DFT results

| crystal | space group | theory | remark | result |
|---|---|---|---|---|
| VFe4AlSi2 | R-3m, No. 166 | r2SCAN + spin-orbit coupling | The undoped crystal's own electrons and holes change the coefficient by 10 μV/K or more up to 10¹⁸ per cm³ at 600 K and up to 10¹⁹ at 900 K, and the second set's often at heavier doping and lower temperature too. Those values hang on the gap, and on giving electrons and holes the same relaxation time | intrinsic electrical conductivity divided by the relaxation time at 600 K 0.038 ×10¹⁸ per Ω m s; intrinsic electrical conductivity divided by the relaxation time at 900 K 0.58 ×10¹⁸ per Ω m s |
| NaMgSb | P4/nmm, No. 129 | HSE06 + spin-orbit coupling | - | intrinsic a-axis conductivity per unit relaxation time (σa/τ) at T = 900 K 0.0023 ×10¹⁸ per Ω m s; intrinsic c-axis conductivity per unit relaxation time (σc/τ) at T = 900 K 0.0013 ×10¹⁸ per Ω m s |